| crystal | space group | system | theory | result |
|---|---|---|---|---|
| Nd2Ir2O7 | P21 | neutral O vacancy, O-rich | r²SCAN | formation energy 2.69 eV |
| AlTa2C MAX phase | #194 | neutral Al vacancy | r²SCAN | change of the net moment by a vacancy 0.00 μB |
| Zn2GeTe4 | I-4 | - | r²SCANh | formation energy -0.37 eV per atom |
| Ta3NbNi2 | Fd-3m | - | r²SCAN | magnetic moment 0.00 μB per atom |
| LaIn2GaN4 | I-42m | - | r²SCAN | density 6.56 g/cm³; energy above competing phases 104 meV/atom; cohesive energy 4.33 eV/atom |
| Mo3LiB8(112) surface | #12 | - | r²SCAN | work function 4.55 eV |
| Zr2ZnN3 | #160 | neutral Zn vacancy | r²SCAN | change of the net moment by a vacancy 0.00 μB |
| EuCsF4 | #62 | - | r²SCAN | density 5.95 g/cm³; energy above competing phases 10 meV/atom; cohesive energy 4.71 eV/atom |